crystal; case; method; remark; result
GeSe glass; reaction Ge-Se + CH3OH → Ge-OCH3 + H-Se of one molecule with one Ge-Se bond, for cleavage of one representative 2.4 Å bond between the attacked Ge, bound to 2 Se and 2 Ge, and the leaving Se, bridging 2 Ge at 96°; r2SCAN+rVV10; a learned potential made the glass; "zero-point correction to the energy of the molecule beside the bond before it reacts (relative to the free gas and the empty glass) 0.04 eV; zero-point correction to the transition-state energy (relative to the free gas and the empty glass) -0.12 eV"
borophosphosilicate glass with three B and two P to 14 Si (modelled as Si28B6P4O75); reaction B-O + CH3OH → B-OCH3 + H-O of one molecule with one B-O bond, at one 1.35 Å bond picked as typical, with the attacked B bonded to 3 O, and the leaving O to 1 B and 1 Si at an angle of 149° to the bond; r2SCAN+rVV10; "the glass is a bond-switching model; the energy may include a settling of the glass"; zero-point correction to the energy of the molecule beside the bond before it reacts (relative to the free gas and the empty glass) 0.14 eV
amorphous MgSiO3; reaction Mg-O + NH3 → Mg-NH2 + H-O of one molecule with one Mg-O bond, at one 2.19 Å bond picked as typical, with the attacked Mg bonded to 6 O, and the leaving O to 1 Si and 3 Mg at angles of 90°, 90° and 99° to the bond; r2SCAN+rVV10; "a learned potential made the glass; other bonds change too"; "zero-point correction to the energy of the molecule beside the bond before it reacts (relative to the free gas and the empty glass) 0.13 eV; zero-point correction to the reaction energy (from the free gas and the empty glass) 0.10 eV"
a-SiC:H with 42 at.% H (modeled as Si40C44H60); reaction Si-C + HCl → Si-Cl + H-C of one molecule with one Si-C bond, one Si–C bond (1.9 Å, chosen for a low saddle-point energy), Si under attack 4-fold coordinated by C, leaving C 4-fold by Si at 84°, 104° and 136° to the bond; r2SCAN+rVV10; the glass is a bond-switching model; "zero-point correction to the energy of the molecule beside the bond before it reacts (relative to the free gas and the empty glass) 0.05 eV; zero-point correction to the reaction energy (from the free gas and the empty glass) 0.16 eV"
organosilicate glass (SiCOH) with one methyl group to each Si (modelled as Si22C22O33H66); reaction Si-CH3 + H2S → Si-SH + CH4 of one molecule with one Si-CH3 bond, at one 1.84 Å bond picked for a low transition state, with the attacked Si bonded to 3 O and 1 C, and the leaving C to 3 H and 1 Si at angles of 111°, 111° and 112° to the bond; r2SCAN+rVV10; the glass is a bond-switching model; "zero-point correction to the energy of the molecule beside the bond before it reacts (relative to the free gas and the empty glass) 0.05 eV; zero-point correction to the transition-state energy (relative to the free gas and the empty glass) 0.02 eV; zero-point correction to the reaction energy (from the free gas and the empty glass, with the by-product removed to the gas) 0.07 eV"
amorphous SnO2; reaction Sn-O + NH3 → Sn-NH2 + H-O of one molecule with one Sn-O bond, at one 2.05 Å bond picked for a low transition state, with the attacked Sn bonded to 5 O, and the leaving O to 3 Sn at angles of 106° and 126° to the bond; r2SCAN+rVV10; "a learned potential made the glass; other bonds change too"; zero-point correction to the energy of the molecule beside the bond before it reacts (relative to the free gas and the empty glass) 0.18 eV